Formula & Method & Remark & Result \\
\hline
the reaction CH3C(CH)CHC(CH3)CH2O* → CH3C(C)CHC(CH3)CH2O* + H* on Ru(10-11) & rev-vdW-DF2 & this method missed its lab check & E$_{TS}$ − E$_{IS}$, with the adsorbed reactant as initial state 0.39 eV \\
Mo(110): cyclo[CH$_2$CH$_2$CH$_2$CH$_2$CH$_2$CH$_2$]* → cyclo[CH$_2$CH$_2$CH$_2$CH$_2$CH$_2$CH]* + H* & rev-vdW-DF2 & this method missed its lab check & E$_{TS}$ − E$_{IS}$, with the adsorbed reactant as initial state 0.68 eV; energy of the activated complex relative to the reactant in the gas phase 0.05 eV \\
surface reaction CCHCH(O)CHC_ads → CCHCHO_ads + CHC_ads over Ir(111) & rev-vdW-DF2 & this method missed its lab check & E$_{TS}$ − E$_{IS}$, with the adsorbed reactant as initial state 0.87 eV \\
N$_2$O* dissociation to N$_2$* + O* at the (111) surface of rhodium & optB88-vdW//rev-vdW-DF2 & the same calculation in rev-vdW-DF2 missed its lab check & E$_{TS}$ − E$_{IS}$, with the adsorbed reactant as initial state 0.10 eV; energy of the activated complex relative to the reactant in the gas phase -0.47 eV \\